DFT results

| Crystal | Symmetry | Method | Imaginary part of the dielectric constant due to interband transitions at 0.5 eV | Imaginary part of the dielectric constant due to interband transitions at 0.75 eV | Imaginary part of the dielectric constant due to interband transitions at 1 eV | Imaginary part of the dielectric constant due to interband transitions at 1.25 eV | Imaginary part of the dielectric constant due to interband transitions at 1.5 eV | Imaginary part of the dielectric constant due to interband transitions at 2 eV |
|---|---|---|---|---|---|---|---|---|
| CaLaSe2 | I41/amd | r2SCAN+rVV10 | 1.4 | 14 | 4.0 | 1.6 | 1.1 | 2.6 |